We ran HSE12s on the (100) surface of rubidium tetrachlorochromate(II) [I4/mmm, tetragonal] (7.4-Å-thick slab) and found that its computed energy gap is 3.1 eV. We ran HSE06 on the (001) surface of Cd₄HgO₅ [I4/m, tetragonal] (9.4-Å-thick slab) (remark: doubtful) and found that its computed energy gap is 0.5 eV. We ran HISS on YSc2N3 [P21/m] and found that its computed energy gap is 1.5 eV. We ran r²SCAN on Zr₂CoGe [Pmc2₁, orthorhombic] and found that its computed energy gap is 0.0 eV.